DD-r²SCAN gives a zirconium dopant on a hafnium site (Zr_Hf) in monoclinic hafnia (total spin moment of 0 μB in the 0 charge state and 1 μB in the -1 charge state) (remark: such values missed their lab check) a vertical photoionisation energy for electron release from charge state -1 of 1.45 eV.